DFT results

| compound | system | theory | remark | lowest vacancy hopping barrier for a single hop in the +2 charge state [eV] |
|---|---|---|---|---|
| oxygen vacancy in amorphous mixed In–Hf oxide, metal ratio In:Hf = 5:1 | mean over sites | HISS | a learned potential made the glass; not checked against measurements | 0.53 |